First-principles data

r2SCAN+D3(BJ)-ATM predicts that a neutral H interstitial in Hf5TaC2 (space group P3m1) (32-atom cell, from the pure elements) has an E_f of -0.84 eV.
r2SCAN+rVV10 predicts that an Al-for-Ga substitution (14-fold site) in Ga₃RuY (space group Pm-3m) (1 out of 18) has a density of states within about 0.4 eV of the Fermi energy of 0.396 states/eV per atom.